compound, space group, case, theory, remark, result
protonolysis reaction Ta(CH3O)Br4(g) + CH3OH(g) → Ta(CH3O)2Br3(g) + HBr(g), -, -, transition-state theory with Eckart tunneling on ωB97M-V//ωB97X-D3(BJ), "this method missed its lab check on rates; overstated, as the saddle lies below the reactants", log₁₀[k_∞(100 °C)/(cm³ molec⁻¹ s⁻¹)] -13.5; log₁₀[k_∞(200 °C)/(cm³ molec⁻¹ s⁻¹)] -13.8; log₁₀[k_∞(300 °C)/(cm³ molec⁻¹ s⁻¹)] -14.0; log₁₀[k_∞(400 °C)/(cm³ molec⁻¹ s⁻¹)] -14.1
amorphous Ga-Zn-O with Ga:Zn = 1:5, -, "O atom (bonded to 1 Ga and 3 Zn at 1.89 to 2.11 Å), defect-free, quenched sample 3", r2SCAN with semicore states, such values missed their lab check; a learned potential made the glass, ¹⁷O quadrupolar coupling constant C_Q -2.80 MHz
interstitially incorporated Ga in amorphous Ru50Ti50, -, "relaxed from the largest voids, mean over sites", r2SCAN, this method missed its lab check; a learned potential made the glass; single hops understate the barrier to diffusion, activation energy of the lowest-barrier elementary jump 1.20 eV
reaction Al(N(CH3)2)2(acac)* → Al(N(CH3)2)2* + acac* on Al/Cu-terminated η2-CuAl(001) (axes b < c < a), -, acac: acetylacetonate, r2SCAN+rVV10//rev-vdW-DF2, "the same calculation in rev-vdW-DF2 missed its lab check; no saddle, and the path may rise further", proposed-path barrier height above the adsorbed initial state 1.42 eV; E_max of the proposed path vs. gas-phase reactant -1.96 eV
the transition state of the gas-phase protolysis IrCl3 + (CH3)2NNH2 → Ir(CH3N(CH3)NH)Cl2 + HCl, -, triplet path, ωB97X-D3(BJ), -, magnitude of ν_imag 611 cm^-1; total Hirshfeld charge of the reactant 1 fragment -0.38 e; total spin population on the atoms of the first reactant 1.94
bare rutile GeO2(110) slab, -, "etch step CH3F(g) → CH3 (on 1 O) + F (on 1 Ge) (CH3F breaking its C-F bond), 1.07 nm² cell", r2SCAN+rVV10, sensitive to the slab's thickness, fluorine–carbon separation in the transition state for the bond that breaks 2.13 angstrom; lower bound on the wavenumber of the unstable (imaginary) mode at the TS 476 cm^-1
Al(EtCp)(CH3) adsorbed on Al-terminated NiAl(100), -, -, RPBE//rev-vdW-DF2, "the same calculation in rev-vdW-DF2 missed its lab check; an adsorbate's ring lies on the surface, and has nearly left its metal; some starts fell apart, so it may be short-lived", formation energy referenced to solid Al and gas-phase CH4 and H2 7.89 eV
amorphous Ga-Zn-O with Ga:Zn = 2:1, -, "Ga atom (bonded to 4 O; 2.43 Å from the defect) at interstitial H (charge -1; as a hydroxyl; nearest metals Ga at 2.4 Å, Zn at 2.5 Å, Zn at 2.6 Å, Zn at 2.6 Å and Ga at 2.7 Å)", r2SCAN, "not checked against measurements; a learned potential made the glass; metals trap two of the electrons; includes a lasting rearrangement of the glass; without the cell's charged background, about 0.2 eV higher per unit of positive charge; with the core hole its sign may differ", Ga 1s XPS binding energy shift (initial-state approximation) referenced to the mean of all Ga sites in the defect-free film 0.37 eV; defect-induced initial-state shift in the Ga 1s binding energy of the same atom 0.42 eV
NiCp(NO) adsorbed on Si-terminated NiSi2(111) precovered with 15.6 Ni per nm², -, 1.15 nm² cell, r2SCAN+rVV10//rev-vdW-DF2, the same calculation in rev-vdW-DF2 missed its lab check on clean surfaces; it binds differently on the clean surface, shift in adsorption energy vs. the clean surface (positive if weaker) -1.19 eV
Bi3SbTe6, R-3m, "C incorporated on the Te sublattice, an ordered alloy, on the 6c site with 3 Bi neighbours at a mean 3.07 Å", r2SCAN+rVV10 with HSE06 band edges, a lower state may be missing; this method missed its lab check on levels, "E_ZPL (electron capture, initial charge -1) 0.42 eV; reorganisation energy λ for electron capture by a centre of charge -1 0.30 eV; mean energy of the phonons coupled to electron capture by a center of charge -1 13 meV; lower limit on the Huang–Rhys factor for electron capture by a center of charge -1 23.7; classical NMP barrier (e⁻ capture, initial charge state -1) 0.01 eV"
layered hexagonal (held flat) AlN with Zn on 8.33% of the cation sites and Zr on 8.33% of the cation sites, -, "clamped to the wurtzite phase's (0001) plane at -2% biaxial strain, one quasi-random Al40Zn4Zr4N48 cell", r2SCAN+rVV10, not checked against measurements, energy relative to the wz film 504.0 meV per formula unit
HF(aq) + Sc(OH)2(NHScF(OH)(H2O))(H2O)(aq) → Sc(OH)2(NH2)(H2O)(aq) + ScF2(OH)(H2O)(aq), -, "undissociated molecules at 1 mol/L in pure water, no explicit solvent", r2SCAN-D4/SMD//B3LYP-D4, checked against only a few measurements; the continuum hydrates HF too weakly, free energy of reaction ΔG_r (T = 25 °C) -116.9 kJ/mol
ceria (CeO2), -, interstitial P atom, DD-RSH-CAM, a lower state may be missing; an unsure finite-size correction; this method missed its lab check on levels, 0–0 transition energy for hole capture starting from charge state +4 3.06 eV; Franck–Condon shift for hole capture at charge +4 1.27 eV; mean phonon energy ħω for hole capture at q = +4 64 meV; lower-bound estimate of the Huang–Rhys parameter S for hole trapping in charge state +4 19.8; classical barrier for nonradiative hole capture in charge state +4 0.63 eV; peak photon energy emitted if hole capture by the +4 charge state is radiative 1.79 eV
W(110) surface with a 1/2 ML (2×1) oxygen overlayer in threefold sites, -, "C atom (in C6H14N; bonded to H, N and 2 C; C-N 1.50 Å, C-C 1.53 to 1.54 Å) of the adsorbed product of the step SiH3(NiPr2) → SiH3* + NiPr2*, coverage 0.88 per nm²", r2SCAN ΔSCF on r2SCAN+rVV10 geometries, "its lab check passed, but had no case like this; the product may have lower forms", "C 1s BE (vs. E_F, one-point calibration to experiment) 285.14 eV"
the aqueous cleavage of the Si-O bond of Si(OSiH3)(OH)2-OH (a cluster model of SiO2) by F⁻ with NH4⁺, -, "3 further explicit waters, etchant at 1 mol/L, its parts already together, associative path", ωB97M-V/C-PCM//B3LYP-D4, this method missed its lab check, "product-complex free energy at 25 °C, referenced to the free reactants 18.1 kJ/mol"
the reaction Rh(acac)(cod)* + O* → Rh(cyclo[CH2CH2CHCHCH2CHCHCH])(acac)* + OH* on Rh(111) precovered with 5.1 O per nm², -, "1.57 nm² cell, acac: acetylacetonate, cod: 1,5-cyclooctadiene", rev-vdW-DF2, this method missed its lab check on clean surfaces' barriers, activation energy relative to the separately adsorbed reactants 1.23 eV
SiBr3N(CH3)2(ads) → N(CH3)2(ads) + SiBr3(ads) on Mo5Si3(110) with Si termination, -, -, RPBE//rev-vdW-DF2, "only an estimate, as no saddle converged; further bonds break past the saddle", energy of the activated complex relative to the reactant in the gas phase 0.71 eV
H2O adsorbed on the Ir(111) surface with 1.9 preadsorbed EtCp ligands per nm², -, 1.61 nm² cell, RPBE//rev-vdW-DF2, the same calculation in rev-vdW-DF2 missed its lab check on clean surfaces, chemisorption or physisorption energy (negative if bound) 0.01 eV
"hydroxylated wurtzite ZnO(0001), with 5.6 bridging OH per nm²", -, "surface O atom (bonded to Zn, and to Si of the adsorbate; accepting an H bond from O; 0.6 Å above the adsorbate-free surface's top heavy atom) beside reacted SiH4 (split into SiH3 (on O) and H (on Zn)), coverage 0.92 per nm²", r2SCAN ΔSCF on r2SCAN+rVV10 geometries, "its lab check passed, but had no case like this; the slab has an unscreened polarization field; other products may be lower", final-state (screening) contribution to the O 1s binding energy shift from the substrate line 0.97 eV
protonolysis reaction AlH2Cl(g) + H2(g) → AlH3(g) + HCl(g), -, -, collision-limit rate theory on CCSD(T)//ωB97X-D3(BJ), "the same calculation in ωB97M-V missed its lab check on rates; no saddle was found, and the real rate may be far lower", "log10 rate constant (upper bound, cm3 molecule-1 s-1, 100 °C, high-P limit) -30.0; log10 rate constant (upper bound, cm3 molecule-1 s-1, 200 °C, high-P limit) -25.5; log10 rate constant (upper bound, cm3 molecule-1 s-1, 300 °C, high-P limit) -22.5; log10 rate constant (upper bound, cm3 molecule-1 s-1, 400 °C, high-P limit) -20.5"
NbSi2, P6222, neutral Nb vacancy defect, optB86b-vdW on r2SCAN geometries, not checked against measurements, formation energy relative to bulk Nb 3.65 eV
Ru, P63/mmc, "(0001) cleavage through a layer of substitutional Zr on Ru sites, 3.95 Zr per nm² or 1 per 4 primitive cells of the plane, neutral cell, cut between atomic planes 2.13 Å apart", r2SCAN, not checked against measurements, relaxed W_sep (total for the two surfaces) 5.12 J/m²
gas-phase silylation Co(Me-amd)2 + Si2H6 → Co(Me-amd)(SiH3) + SiH3N(C(CH3)(NCH3))(CH3), -, "Me-amd: N,N'-dimethylacetamidinate", r2SCAN-D4//ωB97X-D3(BJ), not checked against measurements, 298 K reaction enthalpy 73.8 kJ/mol
gaseous SiH3(NHtBu), -, name: (tert-butylamino)silane, binary-encounter-Bethe (BEB) theory on G0W0 levels//ωB97X-D3(BJ), not checked against measurements, total ionization cross section at an incident electron energy of 70 eV 18.5 Å²; total ionization cross section at an incident electron energy of 100 eV 17.8 Å²; total ionization cross section at an incident electron energy of 200 eV 13.9 Å²; total ionization cross section at an incident electron energy of 500 eV 8.03 Å²; total ionization cross section at an incident electron energy of 1000 eV 4.83 Å²